Calculated properties

We ran r2SCAN+rVV10 on Fe_6/h-BN monolayer (lowest heaped or upright form) and found that its shortest intracluster Fe–Fe distance is 2.30 angstrom, its shortest interatomic distance to N in the surface is 2.11 angstrom, its Q$_{Bader}$ of the cluster is 0.50 e, its Hirshfeld net spin population N↑ − N↓ of the cluster is 18.1 Bohr magnetons and its adhesion energy relative to the free cluster frozen in its supported geometry (positive = bound) is 1.02 eV.
We ran r2SCAN+rVV10 on Fe_4 on F-terminated TiN(111), F filling every site of the next N layer (lowest flat-lying form) (remark: an idealized termination) and found that its shortest intracluster Fe–Fe distance is 2.30 angstrom, its shortest interatomic distance to F in the surface is 2.23 angstrom, its Q$_{Bader}$ of the cluster is 0.80 e, its Hirshfeld net spin population N↑ − N↓ of the cluster is 14.4 Bohr magnetons and its adhesion energy relative to the free cluster frozen in its supported geometry (positive = bound) is 0.96 eV.
When a 6-atom iron cluster supported on clean CoSi$_{2}$(111) with Si-Co-Si trilayer termination (lowest flat-lying form) is calculated with r2SCAN+rVV10 (remark: the flat form isn't level), the shortest intracluster Fe–Fe distance is 2.41 angstrom, the shortest interatomic distance to Si in the surface is 2.26 angstrom, the Q$_{Bader}$ of the cluster is 0.65 e, the Hirshfeld net spin population N↑ − N↓ of the cluster is 14.9 Bohr magnetons and the adhesion energy relative to the free cluster frozen in its supported geometry (positive = bound) is 20.16 eV.